Simulation summary

Formula & System & Theory & Remark & QCC C_Q for In-115 [MHz] \\
\hline
amorphous phase of In-Ga-Zn-O with 1:3:6 cation stoichiometry & In atom (bonded to 5 O at 2.06 to 2.23 Å), defect-free, quenched sample 5 & LAK on r2SCAN geometries & such values missed their lab check, which had only other elements; a learned potential made the glass & -150 \\